Computed values

1. Ca16Ge15SiO48(211) surface in P-1: r2SCAN surface energy γ 1.36 J m-2
2. tr6-CaSi2(01-15) surface: r2SCAN surface energy γ 1.01 J m-2
3. ordered CdSe0.5S0.5(120) surface in Pna2_1: r2SCAN surface energy γ 0.37 J m-2
4. GaSc3O6(21-31) surface in R-3: r2SCAN surface energy γ 1.40 J m-2
5. Bi4Y5Te(001) surface in I4/m: r²SCAN+rVV10 surface energy γ 0.65 J m-2
6. AlNa3P2(110) surface in Ibam: r2SCAN surface energy γ 0.54 J m-2
7. NaLiBi in P-62m, (0001) surface: r²SCAN+rVV10 surface energy γ 0.50 J m-2
8. Sc8As4S3 in C2/m, (001) surface: PBEsol surface energy γ 0.73 J m-2
9. beta-AuTi3(100) surface in Pm-3n: r2SCAN surface energy γ 2.20 J m-2
10. Ag8Hg3Sn4WSe16 in P1, (10-2) surface: r²SCAN+rVV10 surface energy γ 0.35 J m-2
11. TiMg4N4(010) surface in P-1: r2SCAN surface energy γ 1.62 J m-2
12. La12Y11ScO48(010) surface in Cm: r2SCAN surface energy γ 1.12 J m-2